According to HSE06, Ba2GeO2S2 (P21/m) has a cell length a of 6.672 Å, a length of lattice vector b of 6.191 Å, a c-axis length of 8.069 Å, a theoretical density of 4.647 g/cm^3, an average nearest-neighbor distance of 2.168 Å and an angle between the a and c axes of the conventional cell of 108.0 degrees.

At the r2SCAN+D3(BJ) level, the Br_Se defect in trigonal TiHf₂S₄Se₂ (P3̄m1) (on 1 of 8 sublattice sites) shows a cell length a of 3.591 Å, a c-axis length of 17.79 Å, an average distance from the dopant site to its 3 nearest neighbors of 2.748 Å and a volumetric strain based on volume per atom of -0.189 %.